DFT results

r2SCAN meta-GGA run on wurtzite GaN, vacancy-germanium pair (VGa–GeGa), lowest-energy configuration for each charge state (remark: not checked against measurements) finished: V_rel (q = -2, E_F = VBM) = 1.5 Å3, relaxation volume in charge state -2 with the Fermi level at the conduction band minimum = -9.9 Å3, dE_f/dε_∥ ((001) biaxial strain, tension positive, charge state -2, E_F = E_VBM) = 14 meV/%, minimum ∂E_form/∂ε over orientations, uniaxial tension along [100] with lateral relaxation, charge state -2, Fermi level at E_v = 2 meV/%, upper limit over orientations of the formation energy vs. tensile strain slope, uniaxial stress along [100], charge -2, Fermi energy at the valence band edge = 6 meV/%
GGA-PBEsol run on monoclinic O2Zr (P21/c), zinc in an interstitial position (Zn_i), ground-state configuration along the migration path (remark: a rival form or path lies close; not checked against measurements) finished: V_rel (q = +2, E_F = VBM) = 5.9 Å3, relaxation volume in charge state +2 with the Fermi level at the conduction band minimum = 7.8 Å3
HSE06 hybrid DFT run on B3 AlAs, arsenic antisite on the aluminum site (AsAl), lowest-energy configuration for each charge state (remark: not checked against measurements) finished: V_rel (q = +1, E_F = VBM) = 5.4 Å3, relaxation volume in charge state +1 with the Fermi level at the conduction band minimum = 1.9 Å3, dE_f/dε_∥ ((001) biaxial strain, tension positive, charge state +1, E_F = E_VBM) = -27 meV/%, slope of defect formation energy vs. tensile strain, uniaxial stress along [110], charge +1, Fermi level at the valence band edge = -13 meV/%
r2SCAN meta-GGA run on diamond-cubic Ge (Fd-3m), vacancy of Ge next to interstitial O, in its lowest form at each charge finished: V_rel (q = -2, E_F = VBM) = -7.7 Å3, relaxation volume in charge state -2 with the Fermi level at the conduction band minimum = -22.6 Å3, min. slope of formation energy vs. (001) biaxial tensile strain across orientational variants of the defect, q = -2, E_F = VBM = -4 meV/%, max. slope of formation energy vs. (001) biaxial tensile strain across orientational variants of the defect, q = -2, E_F = VBM = 144 meV/%, minimum ∂E_form/∂ε over orientations, uniaxial tension along [110] with lateral relaxation, charge state -2, Fermi level at E_v = -2 meV/%, upper limit over orientations of the formation energy vs. tensile strain slope, uniaxial stress along [110], charge -2, Fermi energy at the valence band edge = 140 meV/%
RPBE run on alpha-Al, vacancy-manganese pair (VAl–MnAl), ground-state configuration along the migration path (remark: a rival form or path lies close; the same calculation in PBEsol missed its lab check) finished: trace of the relaxation volume tensor = -12.7 Å3
HSE06 hybrid DFT run on cubic AsGa, oxygen in an interstitial position (O_i), lowest-energy configuration for each charge state finished: relaxation volume in charge state 0 = 13.5 Å3, lower bound over defect orientations of the formation energy change per unit tensile biaxial strain in the (001) plane, defect charge 0 = -75 meV/%, maximum dE_f/dε over defect orientations for biaxial tensile strain in the (001) plane, charge state 0 = -64 meV/%, strain sensitivity of the defect formation energy under [110] uniaxial tensile stress, signed minimum over orientations (q = 0) = -73 meV/%, maximum ∂E_form/∂ε over orientations, uniaxial tension along [110] with lateral relaxation, charge state 0 = 2 meV/%
DD-r2SCAN run on wurtzite AlN, hydrogen-titanium pair (H_i–Ti_Al), lowest-energy configuration for each charge state (remark: not checked against measurements) finished: V_rel (q = -1, E_F = VBM) = 8.6 Å3, relaxation volume in charge state -1 with the Fermi level at the conduction band minimum = 1.6 Å3, dE_f/dε_∥ ((001) biaxial strain, tension positive, charge state -1, E_F = E_VBM) = -280 meV/%, slope of defect formation energy vs. tensile strain, uniaxial stress along [100], charge -1, Fermi level at the valence band edge = -100 meV/%
GGA-PBEsol run on cubic Au (Fm-3m), gallium at a substitutional site (GaAu) (remark: this method missed its lab check) finished: trace of the relaxation volume tensor = -1.0 Å3, biaxial strain coefficient of the formation energy, (111) plane, tensile strain positive = 7 meV/%, dE_f/dε (uniaxial stress ∥ [100], tensile ε > 0) = 1 meV/%